| formula | system | method | remark | result |
|---|---|---|---|---|
| clean Si(100) surface in the p(2×2) buckled-dimer reconstruction | etch step (*Si)2(*SiCl)SiCl → (*Si)2SiCl2 + *Si (Cl moving from its neighbour; once the site has reacted with 1 Cl2), 1.18 nm² slab cell | rev-vdW-DF2//r2SCAN+rVV10 | r2SCAN+rVV10 missed its lab check on barriers; the product is barely a minimum | reverse activation barrier, E_a,rev 0.00 eV |
| amorphous SiO₂ with a surface OH concentration of 4.1 × 10¹⁴ cm⁻² | etch step (*O)3Si(OH) + HCl(g) + H2O(g) → (*O)3SiCl + H2O(g) + H2O(g) (HCl replacing OH, with H2O as the proton's relay), one Si at the site coordinated before the step to O at 1.59, 1.61, 1.64 and 1.65 Å, 1.45 nm² simulation cell | ωB97M-V//r2SCAN+rVV10 with a CCSD(T) cluster correction | r2SCAN+rVV10 missed its lab check on barriers; a higher saddle may lie on the way; one patch of a glass that a learned potential made; one site of one small amorphous model; the saddle covers only a later part of the step; the saddle covers only part of the step; the surface is metastable, as it has a lower form | reverse reaction barrier with the products still adsorbed 0.47 eV |